Simulation summary

[r2SCAN + T-matrix and Boltzmann transport] zinc-blende InP (space group F-43m), Cr on In's site, neutral, 3 unpaired electrons, 1e20 defects/cm³ (remark: this method missed its lab check; leaves out scattering by the defect's spin or reorientation; rough, as its electronic state depends on the k-points): relative decrease in lattice thermal conductivity κL at 300 K = 81 %, additional thermal resistivity at 300 K = 67 m K/kW
[PBEsol (partly with r2SCAN force constants) + T-matrix and Boltzmann transport] wurtzite GaN (space group P63mc), Cr on Ga's site, neutral, 3 unpaired electrons, 1e20 defects/cm³, averaged over directions (remark: the same calculation in r2SCAN missed its lab check; leaves out scattering by the defect's spin or reorientation; from a small supercell, whose images affect the defect strongly; the force constants are rough; sensitive to a small gap between the defect's levels): relative decrease in lattice thermal conductivity κL at 300 K = 54 %, additional thermal resistivity at 300 K = 5.3 m K/kW
[r2SCAN + T-matrix and Boltzmann transport] periclase (MgO), substitutional Bi impurity at the Mg site, defect charge +3, concentration 1e20 cm⁻³, carrier-phonon scattering not included (remark: this method missed its lab check on dopants that give free carriers; the defect's scattering is probably a little low): relative decrease in lattice thermal conductivity κL at 300 K = 40 %, additional thermal resistivity at 300 K = 12 m K/kW
[PBEsol (partly with r2SCAN force constants) + T-matrix and Boltzmann transport] sphalerite ZnTe, substitutional Ge impurity at the Te site, defect charge -2, concentration 1e20 cm⁻³, carrier-phonon scattering not included (remark: the same calculation in r2SCAN missed its lab check on dopants that give free carriers; the defect's scattering is probably a little low; the change in the bonds probably reaches beyond the atoms calculated): relative decrease in lattice thermal conductivity κL at 300 K = 22 %, additional thermal resistivity at 300 K = 13 m K/kW
[r2SCAN + T-matrix and Boltzmann transport] wurtzite InN (space group P63mc), Zr on In's site, charge +1, no free-carrier scattering, 1e20 defects/cm³, averaged over directions (remark: this method missed its lab check on dopants that give free carriers; the defect's scattering is probably a little low): relative decrease in lattice thermal conductivity κL at 300 K = 29 %, additional thermal resistivity at 300 K = 3.5 m K/kW
[r2SCAN + T-matrix and Boltzmann transport] wurtzite ZnO, substitutional vanadium impurity at the Zn site, charge state +1, 2 unpaired electrons, free-carrier scattering neglected, defect concentration 1 × 10²⁰ cm⁻³, directionally averaged (remark: this method missed its lab check on dopants that give free carriers; the defect's scattering is probably a little low; leaves out scattering by the defect's spin or reorientation): relative decrease in lattice thermal conductivity κL at 300 K = 9.1 %, additional thermal resistivity at 300 K = 2.1 m K/kW
[PBEsol (partly with r2SCAN force constants) + T-matrix and Boltzmann transport] diamond-cubic Ge, interstitial B atom, defect charge -1, concentration 1e20 cm⁻³, carrier-phonon scattering not included (remark: the same calculation in r2SCAN missed its lab check on dopants that give free carriers; rough, as its electronic state depends on the k-points; the host's gap nearly or wholly closes in this functional; sensitive to a small gap between the defect's levels): relative decrease in lattice thermal conductivity κL at 300 K = 49 %, additional thermal resistivity at 300 K = 19 m K/kW
[HSE06 (partly with r2SCAN force constants) + T-matrix and Boltzmann transport] sapphire (Al2O3), interstitial Mn atom, charge state +3, 2 unpaired electrons, free-carrier scattering neglected, defect concentration 1 × 10²⁰ cm⁻³, directionally averaged (remark: the same calculation in r2SCAN missed its lab check on dopants that give free carriers; the defect's scattering is probably a little low; leaves out scattering by the defect's spin or reorientation): relative decrease in lattice thermal conductivity κL at 300 K = 27 %, additional thermal resistivity at 300 K = 10 m K/kW
[r2SCAN + T-matrix and Boltzmann transport] C (space group Fd-3m, #227), substitutional Y impurity, defect charge +1, concentration 1e20 cm⁻³, carrier-phonon scattering not included (remark: this method missed its lab check on dopants that give free carriers; rough, as its electronic state depends on the k-points; rough, as a distortion around the defect is nearly unstable; its structure depends on the supercell's size): relative decrease in lattice thermal conductivity κL at 300 K = 84 %, additional thermal resistivity at 300 K = 2.2 m K/kW
[r2SCAN + T-matrix and Boltzmann transport] 4H-SiC, substitutional Nb impurity at the Si site, orientation-averaged, quasicubic silicon position in the 4H lattice, uncharged, 1 unpaired e⁻, defect conc. 1 x 10^20 cm^-3 (remark: this method missed its lab check; leaves out scattering by the defect's spin or reorientation; rough, as its electronic state depends on the k-points; the force constants are rough): relative decrease in lattice thermal conductivity κL at 300 K = 64 %, additional thermal resistivity at 300 K = 4.2 m K/kW
[PBEsol (partly with r2SCAN force constants) + T-matrix and Boltzmann transport] ZnInGaO4 (space group R3m, #160), substitutional As impurity at the O site, 1×10^20 uncharged defects per cm³, each with 1 unpaired electron, at O positions with 1 Ga and 3 Zn in the first shell, ordered lattice, mean over all directions (remark: the same calculation in r2SCAN missed its lab check; leaves out scattering by the defect's spin or reorientation; the real, disordered material conducts heat much less well; probably a little high, from the phonon mesh): relative decrease in lattice thermal conductivity κL at 300 K = 42 %, additional thermal resistivity at 300 K = 32 m K/kW
[r2SCAN + T-matrix and Boltzmann transport] Si-I, interstitial Co atom, charge state +1, 2 unpaired electrons, free-carrier scattering neglected, defect concentration 1 × 10²⁰ cm⁻³ (remark: this method missed its lab check on dopants that give free carriers; leaves out scattering by the defect's spin or reorientation): relative decrease in lattice thermal conductivity κL at 300 K = 45 %, additional thermal resistivity at 300 K = 5.0 m K/kW